Computed values

amorphous In-Ga-Zn oxide (In:Ga:Zn = 10:1:1), In atom (bonded to 6 O; 3.79 Å from the defect) at interstitial H (charge -1; as a hydroxyl; nearest metals In at 2.6 Å, In at 2.7 Å, In at 2.7 Å, In at 2.8 Å and In at 2.9 Å) by HSE06 on r2SCAN geometries (remark: such values missed their lab check, which had only other elements; a learned potential made the glass; it may ionize in a larger cell; metals trap two of the electrons, and in HSE06 such forms are almost never as stable as charge +1) -> ¹¹⁵In quadrupolar coupling constant C_Q 174 MHz
amorphous InGaZnO4, In atom (bonded to 5 O at 2.08 to 2.31 Å), defect-free, quenched sample 7 by r2SCAN with semicore states (remark: such values missed their lab check, which had only other elements; a learned potential made the glass) -> ¹¹⁵In quadrupolar coupling constant C_Q 197 MHz
In-Ga-Zn oxide (amorphous, 3:1:2 metal atomic ratio), In atom (neighbours O at 2.06, 2.06, 2.11 and 2.14 Å; nearest metal Zn at 3.19 Å; 2.31 Å from the defect) at an O vacancy (charge +2; the missing O was bonded to 2 In and 1 Ga; nearest metals In at 2.3 Å, In at 2.4 Å, Ga at 2.6 Å, Zn at 3.4 Å and Ga at 3.5 Å) by HSE06 on r2SCAN geometries (remark: such values missed their lab check, which had only other elements; a learned potential made the glass) -> ¹¹⁵In quadrupolar coupling constant C_Q 195 MHz, quadrupolar asymmetry parameter η_Q 0.52
a-In-Zn-O (cation ratio In:Zn = 2:1), In atom (bonded to 5 O; 4.00 Å from the defect) at an O vacancy holding one H (charge +1; as H on metal; the missing O was bonded to 3 In and 1 Zn; nearest metals Zn at 2.2 Å, In at 2.2 Å, In at 2.3 Å, In at 2.3 Å and Zn at 3.4 Å) by LAK on r2SCAN geometries (remark: such values missed their lab check, which had only other elements; a learned potential made the glass) -> ¹¹⁵In quadrupolar coupling constant C_Q -83 MHz
amorphous In-Ga-Zn oxide (In:Ga:Zn = 2:3:1), In atom (bonded to 5 O; 3.70 Å from the defect) at interstitial H (charge +1; as a hydroxyl; nearest metals Ga at 2.4 Å, Ga at 2.5 Å, Ga at 2.8 Å, Ga at 2.8 Å and In at 3.2 Å) by LAK on r2SCAN geometries (remark: such values missed their lab check, which had only other elements; a learned potential made the glass) -> ¹¹⁵In quadrupolar coupling constant C_Q -102 MHz
In-Ga-Zn oxide (amorphous, 1:1:2 metal atomic ratio), In atom (bonded to 5 O at 2.06 to 2.34 Å), defect-free, melt-quenched sample 5 by r²SCAN (remark: such values missed their lab check, which had only other elements; a learned potential made the glass) -> ¹¹⁵In quadrupolar coupling constant C_Q -174 MHz, quadrupolar asymmetry parameter η_Q 0.64
glassy In2O3, In atom (bonded to 6 O at 2.06 to 2.34 Å), defect-free, melt-quenched sample 3 by HSE06 on r2SCAN geometries (remark: such values missed their lab check, which had only other elements; a learned potential made the glass) -> ¹¹⁵In quadrupolar coupling constant C_Q 215 MHz
In-Ga-Zn oxide (amorphous, 2:1:1 metal atomic ratio), In atom (bonded to 6 O; to 5 O without the defect; 2.62 Å from the defect) at interstitial H (charge -1; as a hydroxyl; nearest metals In at 2.4 Å, In at 2.6 Å, Zn at 2.6 Å, In at 2.6 Å and In at 3.3 Å) by HSE06 on r2SCAN geometries (remark: such values missed their lab check, which had only other elements; a learned potential made the glass; it may ionize in a larger cell; metals trap two of the electrons, and in HSE06 such forms are almost never as stable as charge +1) -> ¹¹⁵In quadrupolar coupling constant C_Q -126 MHz